{"compound": "Si(100)-2×1 with the dangling bond of every dimer atom saturated by one F", "system": "etch step (*Si)2(*SiF)SiF + HF(g) → (*Si)2SiF2 + *SiHF (HF breaking the Si-Si dimer bond; biaxially strained by +2%), 1.23 nm² cell", "method": "RPBE//r2SCAN+rVV10", "remark": "r2SCAN+rVV10 missed its lab check on barriers", "activation barrier (from the adsorbed state) [eV]": 1.51}
{"compound": "amorphous SiO2 surface with 4.1 OH nm⁻²", "system": "etch step (*O)2SiF(OH) + HF(g) + NH3(g) → (*O)2SiF2 + H2O(g) + NH3(g) (HF replacing OH, with NH3 as the proton's relay), at a site where one Si atom starts bonded to F at 1.59, O at 1.59, O at 1.61, O at 1.63 Å, 1.45 nm² cell", "method": "RPBE//r2SCAN+rVV10", "remark": "r2SCAN+rVV10 missed its lab check on barriers; a higher saddle may lie on the way; a lower path may exist; one patch of a glass that a learned potential made; one site of one small amorphous model; the reference surface relaxed to a lower form; the saddle covers only a later part of the step; the surface is metastable, as it has a lower form", "activation barrier (from the adsorbed state) [eV]": 0.63, "transition-state energy (relative to the separated reactants) [eV]": -0.13, "overall barrier (largest rise from any state to a later one, desorption included) [eV]": 0.63}
{"compound": "Ge(111), with one F on each top Ge atom", "system": "etch step (*Ge)3GeF + H2O(g) → (*Ge)3Ge(OH) + HF(g) (H2O replacing F), 1.25 nm² cell", "method": "RPBE//r2SCAN+rVV10", "remark": "r2SCAN+rVV10 missed its lab check on barriers", "activation barrier (from the adsorbed state) [eV]": 0.63, "transition-state energy (relative to the separated reactants) [eV]": 0.66, "reverse barrier (from the adsorbed products) [eV]": 0.42, "overall barrier (largest rise from any state to a later one, desorption included) [eV]": 0.66}
{"compound": "amorphous Si3N4 with 4.3 NH2 and 4.3 NH per nm²", "system": "etch step (*N)SiF3 + HF(g) + HF(g) → *NH + HF(g) + SiF4(g) (HF breaking the last Si-N back bond, with a second HF as the proton's relay; once the site has reacted with 2 HF; the site also has a dative bond to *NH2), at the Si that starts bonded to F at 1.61, F at 1.61, F at 1.63, N at 1.73 and N at 2.15 Å, whose 1.73 Å bond breaks, 1.16 nm² cell", "method": "HSE06-D3(BJ)//r2SCAN+rVV10", "remark": "r2SCAN+rVV10 missed its lab check on barriers; a barrierless path may exist; a higher saddle may lie on the way; its edge-sharing tetrahedra may be unusually reactive; one patch of a glass that a learned potential made; one site of one small amorphous model; the relay never takes the proton; the saddle covers only part of the step; the surface is metastable, as it has a lower form", "activation barrier (from the adsorbed state) [eV]": 1.53, "transition-state energy (relative to the separated reactants) [eV]": 0.14, "reverse barrier (from an intermediate) [eV]": 1.72}
{"compound": "fluorinated α-Al2O3(0001), θ(F) = 10.2 nm⁻²", "system": "ligand transfer F* + SiBr4 → Br* + SiFBr3, which hands Br to a top Al atom (originally bonded to 2 O and 2 F), 1.37 nm² cell", "method": "rev-vdW-DF2//r2SCAN+rVV10", "remark": "r2SCAN+rVV10 missed its lab check on barriers; the starting site has a lower form", "activation barrier (from the adsorbed state) [eV]": 0.55, "transition-state energy (relative to the separated reactants) [eV]": 0.29, "reverse barrier (from the adsorbed products) [eV]": 0.95, "overall barrier (largest rise from any state to a later one, desorption included) [eV]": 0.55}